Simulation summary

r2SCAN predicts that ReAgO4 in No. 110 has a formation energy from the elements of -1.40 eV per atom. Experiment gives ReAgO4 (I41/a) a formation enthalpy of -176 kcal/mol (298 K).

SevenNet-0 (machine-learned potential) gives Cd3Pb2Se3Te2 in No. 160 a formation energy from the elements of -0.49 eV per atom.

rev-vdW-DF2 gives In4Sb2Se9 in Cm a formation energy from the elements of -0.42 eV per atom.

HSE06 gives Zn5CdSe4Te2 in No. 157 a formation energy from the elements of -0.75 eV per atom.

OFR2 gives ZnLaGe in No. 194 a formation energy from the elements of -0.78 eV per atom.

r2SCAN gives Sn2PbBa3O9 in No. 164 a formation energy from the elements of -2.31 eV per atom.

PBEsol predicts that GaAl3Ca2Se8 in No. 6 has a formation energy from the elements of -1.14 eV per atom.

PET-OMat-S (machine-learned potential) gives PtPdSc2 in No. 123 a formation energy from the elements of -1.06 eV per atom.

PBEsol gives Al3Ga4P3Sb4 in No. 160 a formation energy from the elements of -0.18 eV per atom.

PBEsol predicts that PtW3 in No. 223 has a formation energy from the elements of 0.00 eV per atom.

TPSS predicts that TaNb3AsP3 in Cm (remark: doubtful: it includes the strain energy of another functional's geometry) has a formation energy from the elements of -0.93 eV per atom.

PET-MAD-S 1.6 (machine-learned potential) predicts that Cu2GeTe3 in No. 71 has a formation energy from the elements of 0.05 eV per atom. Experiment gives Cu2GeTe3 (phase not stated) a formation enthalpy of -92 kJ/mol, or -0.159 eV/atom (298 K, EMF).